crystal	symmetry	case	theory	remark	result
hexagonal NNb	P-6m2, No. 187	Ru interstitial	optB86b-vdW on r2SCAN geometries	not checked against measurements	Ru defect formation energy (reference: elemental bulk Ru) 10.33 eV
amorphous HfSiO4	-	one Kr atom, at one cell's lowest site, centred 2.77 Å from the nearest atom of the undisturbed glass, closest contact Kr to O 2.85 Å	r2SCAN+rVV10	not checked against measurements; a learned potential made the glass	insertion energy (from the gas phase, negative when bound) 0.14 eV; solution-energy zero-point correction ΔE_ZPE 0.02 eV
amorphous fluorinated silicon oxide (SiOF) with 7 at.% fluorine (simulation cell Si36F8O68)	-	one N2 molecule, lowest-energy site in one cell, centered 3.04 Å from the nearest atom of the pristine glass, shortest contact N–F 3.05 Å	r2SCAN+rVV10	not checked against measurements; the glass is a bond-switching model	insertion energy (from the gas phase, negative when bound) -0.26 eV; solution-energy zero-point correction ΔE_ZPE 0.02 eV
orthorhombic IrSi	Pnma, No. 62	V_Ir–C complex, C coordinated by 3 Si and 1 Ir, vacancy formation energy included, C from CH4 releasing H2, removed Ir referenced to elemental Ir	PBEsol on rescaled r2SCAN geometries	not checked against measurements	E_sol (no ZPE) 5.15 eV; E_sol incl. r2SCAN ZPE 4.61 eV
hexagonal Ru	P63/mmc, No. 194	substitutional Na atom	optB86b-vdW on r2SCAN geometries	not checked against measurements	Na defect formation energy (reference: elemental bulk Na) 3.16 eV
cubic NW	Pm-3m, No. 221	Au substituting for N	PBEsol on r2SCAN geometries	not checked against measurements	heat of solution of gold (references: bulk Au, N2) 5.43 eV
Mo interstitial in a-SiOCN with 11% H	-	q = 0, average of the lowest-energy sites of the cells	r2SCAN+rVV10 on r2SCAN geometries	not checked against measurements; the glass is a bond-switching model	solution energy with respect to elemental bulk Mo 3.58 eV; solution energy relative to a free Mo atom -2.40 eV
excess Ru atom in non-crystalline HfAl2O5	-	charge q = -1, EF − E_VBM = Eg/2, mean of the per-cell minimum-energy sites	PBEsol on r2SCAN geometries	not checked against measurements; a learned potential made the glass; the glass settled further in some cells	solution energy with respect to elemental bulk Ru 4.79 eV; solution energy relative to a free Ru atom -2.97 eV
PtAl2	Fm-3m	interstitial N, most stable site, N next to 4 Al and 1 Pt, N taken from N2 gas	PBEsol on rescaled r2SCAN geometries	not checked against measurements; a lower, broken-up form of the interstitial isn't counted	E_sol (no ZPE) 1.12 eV; E_sol incl. r2SCAN ZPE 1.13 eV
trigonal NTa2	P-31m, No. 162	Au substituting for Ta	optB86b-vdW on r2SCAN geometries	not checked against measurements	E_sol(Au), μ_Au = E_bulk(Au), μ_Ta = E_bulk(Ta) 3.32 eV
hydrogenated a-C containing 36 atom % H (C96H54 supercell)	-	one He atom, lowest-energy site in one cell, centered 2.37 Å from the nearest atom of the pristine glass, shortest contact He–H 2.40 Å	r2SCAN on r2SCAN+rVV10 geometries	not checked against measurements; the glass is a bond-switching model	insertion energy (from the gas phase, negative when bound) 0.05 eV
carbon-doped oxide (SiCOH) with two CH3 for every three Si (amorphous Si27C18O45H54 model)	-	one CO2 molecule, lowest-energy site in one cell, centered 2.6 Å from the nearest atom of the pristine glass, shortest contact O–H 2.51 Å	rev-vdW-DF2 on r2SCAN+rVV10 geometries	not checked against measurements; the glass is a bond-switching model	insertion energy (from the gas phase, negative when bound) -0.23 eV
tetragonal MoSi2	I4/mmm, No. 139	Sn substituting for Si, rich limits from the elemental reference phases or the onset of spontaneous vacancy formation, neglecting secondary compound phases	PBEsol on r2SCAN geometries	not checked against measurements; may not be converged with the cell's size	dissolution energy of Sn from bulk Sn (Mo-rich) 1.20 eV; dissolution energy of Sn from bulk Sn (Si-rich) 2.10 eV
tetragonal Al3Ti	I4/mmm, No. 139	W substituting for Ti	optB86b-vdW on r2SCAN geometries	not checked against measurements	E_sol(W), μ_W = E_bulk(W), μ_Ti = E_bulk(Ti) 0.73 eV
tetragonal AlN2Ti	I41/amd, No. 141	Co substituting for Al, atomically ordered alloy	r2SCAN	not checked against measurements	E_sol(Co), μ_Co = E_bulk(Co), μ_Al = E_bulk(Al) 1.93 eV
amorphous Si4O5N2	-	one H2 molecule, at one cell's lowest site, centred 2.89 Å from the nearest atom of the undisturbed glass, closest contact H to O 2.73 Å	r2SCAN on r2SCAN+rVV10 geometries	not checked against measurements; a learned potential made the glass	insertion energy (from the gas phase, negative when bound) -0.05 eV
P2O5-SiO2 glass with an atomic ratio Si:P of 8:1 (model composition Si32P4O74)	-	one Kr atom, lowest-energy site in one cell, centered 3.29 Å from the nearest atom of the pristine glass, shortest contact Kr–O 3.32 Å	r2SCAN+rVV10	not checked against measurements; the glass is a bond-switching model	insertion energy (from the gas phase, negative when bound) -0.32 eV; solution-energy zero-point correction ΔE_ZPE 0.01 eV
tetragonal IrO2	P42/mnm, No. 136	F interstitial, most favorable position, F surrounded by 2 Ir and 6 O atoms, with respect to F in gaseous F2	RPBE on rescaled r2SCAN geometries	not checked against measurements	E_sol (no ZPE) 2.35 eV; E_sol incl. r2SCAN ZPE 2.40 eV
cubic Al3Sc	Pm-3m, No. 221	V_Sc–N complex, N coordinated by 4 Al and 1 Sc, vacancy formation energy included, N from NH3 releasing H2, removed Sc referenced to elemental Sc	r2SCAN+rVV10 on rescaled r2SCAN geometries	not checked against measurements	E_sol (no ZPE) 2.51 eV; E_sol incl. r2SCAN ZPE 2.08 eV
excess Ga atom in non-crystalline Si2N2O	-	q = 0, average of the lowest-energy sites of the cells	r2SCAN	not checked against measurements; a learned potential made the glass; the guest binds to a flaw of the glass in some cells; an electronic state is unsure	solution energy with respect to elemental bulk Ga 1.42 eV; solution energy relative to a free Ga atom -1.42 eV
cubic Ir	Fm-3m, No. 225	Br at a vacancy trap site, vacancy creation plus Br insertion beside 12 Ir, HBr dissociating to supply Br and give off H2	RPBE on rescaled r2SCAN geometries	not checked against measurements	E_sol (no ZPE) 5.25 eV; E_sol incl. r2SCAN ZPE 5.24 eV
extra molybdenum atom in H-free silicon oxycarbide glass containing 9% C	-	charge q = +2, EF − E_VBM = Eg/2, mean of the per-cell minimum-energy sites	HSE06 on r2SCAN geometries	not checked against measurements; the glass is a bond-switching model	solution energy relative to a free Mo atom -0.73 eV
cubic AlNi	Pm-3m, No. 221	V_Ni–F complex, F neighboring 2 Al, incl. Ni vacancy formation, μ_F from F2(g), μ_Ni from pure Ni	PBEsol on rescaled r2SCAN geometries	not checked against measurements	E_sol (no ZPE) -0.72 eV; E_sol incl. r2SCAN ZPE -0.71 eV
excess Cu atom in non-crystalline W50Si20N30	-	initially placed in the largest voids and relaxed, averaged over sites	PBEsol on r2SCAN geometries	not checked against measurements; a learned potential made the glass; the glass settled further at some sites	solution energy with respect to elemental bulk Cu 0.56 eV